Computed values

ordered Hf0.75Ti0.25Al2 (R3m), Nb replacing Ti (NbTi), sublattice concentration 1/4 by PBEsol -> substitution energy 0.18 eV
Y3AuAl3Si2 (P31m), neutral Au antisite on the Y site (AuY), 54 atoms per supercell by TM -> density of states within about 0.4 eV of the Fermi level 0.446 states/eV per atom